Computed values

| compound | space group | case | theory | average phonon linewidth-to-frequency ratio at room temperature from the HSE06 Boltzmann transport equation with the mass of one element altered [%] | wave-like tunneling fraction of κL at room temperature from the HSE06 Boltzmann transport equation with one element's atomic mass altered [%] | HSE06-BTE ratio of four-phonon to total scattering for heat-conducting modes at room temperature, with the mass of one atomic species altered [%] | phonon mean free path at 50% cumulative lattice thermal conductivity at room temperature (BTE, HSE06, one element's mass changed) [nm] |
|---|---|---|---|---|---|---|---|
| Mg2AlCr3S8 | R-3m | temperature: 300, mass of: Al, mass: 114.8 | Boltzmann equation in the hybrid HSE06, with Al's mass set to 114.8 | 0.69 | 1.90 | 3.7 | 179.4 |